Calculated properties

compound, space group, theory, remark, result
PtAg, Pm-3m, DFT (PBEsol), -, density of states within about 0.2 eV of the Fermi energy 1.199 states/eV per atom; mean magnitude of the group velocity on the Fermi surface 3.204 10⁵ m/s
HfNiGe, P63mc, MS-B86bl, -, calculated bandgap 0.00 eV
Sr6AuN, C2/m, PET-MAD-S 1.6 (machine-learned potential), without LO-TO splitting, top zone-centre optical mode 277 1/cm
Ba3P2Se8, R-3m, HSE06 hybrid DFT, -, calculated bandgap 1.39 eV